Simulation summary

| Formula | Symmetry | Method | Enthalpy of formation [eV/atom] |
|---|---|---|---|
| SrSnN2 | R-3m | r2SCAN+rVV10 | -0.5 |
| Sr4PdH3O3 | I4mm | r2SCAN+rVV10 | -1.8 |
| CdZnO2 | P-4m2 | DFT-HSE06 | -1.2 |
| ScGaO3 | Pbcn | DFT-r2SCAN | -2.9 |
| SnSb2 | P-3m1 | DFT-PBEsol | 0.0 |
| AlSi2P | R3m | DFT-HSE06 | -0.3 |
| ZnSc9N10 | P4/m | DFT-r2SCAN | -1.9 |
| Y4CdMo3O16 | P2/c | DFT-r2SCAN | -2.9 |